DFT results

DFT-r2SCAN run on Pb2Hf2B (space group R-3m), spin-paired calculation finished: formation enthalpy = -0.37 eV per atom
r2SCAN+rVV10 run on GaLa9Se11 (space group C2) finished: formation enthalpy = -2.20 eV per atom
DFT-r2SCAN run on InY2CsSe4 (space group Pm) finished: formation enthalpy = -1.77 eV per atom
r2SCAN+rVV10 run on Er3TbBr6 (space group P2/m) finished: formation enthalpy = -1.71 eV per atom